Simulation summary

Pb5CdSe3Te3 (P3m1, trigonal) / r²SCAN / cell volume per atom 30.9 Å3/atom
Y3Cd4Al2 (C2/m) / PET-OMat-S (machine-learned potential) / cell volume per atom 23.7 Å3/atom